DFT results

compound & space group & system & method & remark & result \\
\hline
Fe & Im-3m & cleavage through a sheet of Sb on Fe sites in the (100) plane, 3.22 Sb per nm² or 1 per 4 primitive cells of the plane, neutral cell, cut between atomic planes 1.39 Å apart & PBEsol & - & decohesion stress at 0.25 Å opening without atomic relaxation 24.0 GPa; decohesion stress at 0.45 Å opening without atomic relaxation 31.8 GPa; decohesion stress at 0.59 Å opening without atomic relaxation 33.2 GPa; decohesion stress at 0.65 Å opening without atomic relaxation 33.1 GPa; decohesion stress at 0.9 Å opening without atomic relaxation 27.8 GPa; decohesion stress at 1.4 Å opening without atomic relaxation 17.3 GPa \\
BeTe & F-43m & cleavage on the (111) plane, cut between atomic planes 2.45 Å apart, with Be outermost on one side and Te on the other & r2SCAN & - & decohesion stress at 1.05 Å opening without atomic relaxation 11.9 GPa; decohesion stress at 1.4 Å opening without atomic relaxation 10.0 GPa; decohesion stress at 1.9 Å opening without atomic relaxation 7.05 GPa; decohesion stress at 2.6 Å opening without atomic relaxation 2.70 GPa; decohesion stress at 3.6 Å opening without atomic relaxation 0.73 GPa \\
CoSi₂ & Fm3̄m, #225 & decohesion at a (111) layer of hafnium atoms substituting for cobalt, fluorite-type structure, 2.05 Hf per nm² (1 per 4 primitive surface cells), charge-neutral cell, cleaved between atomic planes 1.53 Å apart, Si-terminated on both sides & r2SCAN & - & decohesion stress at 0.25 Å opening without atomic relaxation 24.7 GPa; decohesion stress at 0.45 Å opening without atomic relaxation 28.7 GPa; decohesion stress at 0.65 Å opening without atomic relaxation 26.1 GPa; decohesion stress at 0.9 Å opening without atomic relaxation 19.9 GPa; decohesion stress at 1.4 Å opening without atomic relaxation 7.95 GPa; decohesion stress at 2.2 Å opening without atomic relaxation 2.10 GPa \\
SrO & Fm-3m & cleavage on the (210) plane, cut between atomic planes 1.15 Å apart, with Sr and O outermost on both sides & r2SCAN & - & decohesion stress at 1.4 Å opening without atomic relaxation 9.10 GPa; decohesion stress at 1.9 Å opening without atomic relaxation 5.69 GPa; decohesion stress at 2.6 Å opening without atomic relaxation 2.66 GPa; decohesion stress at 3.6 Å opening without atomic relaxation 0.78 GPa \\
Rh & Fm3̄m, #225 & decohesion at a (111) layer of rhenium atoms substituting for rhodium, 1 Re per 4 primitive in-plane unit cells (planar density 4.0 × 10¹⁴ cm⁻²), electrically neutral cell, fracture plane between layers initially 2.19 Å apart & r2SCAN & r2SCAN probably overstates the clean faces' magnetism & decohesion stress at 0.25 Å opening without atomic relaxation 31.9 GPa; decohesion stress at 0.45 Å opening without atomic relaxation 37.7 GPa; decohesion stress at 0.65 Å opening without atomic relaxation 35.7 GPa; decohesion stress at 0.9 Å opening without atomic relaxation 29.6 GPa; decohesion stress at 1.4 Å opening without atomic relaxation 16.5 GPa; decohesion stress at 2.2 Å opening without atomic relaxation 5.26 GPa \\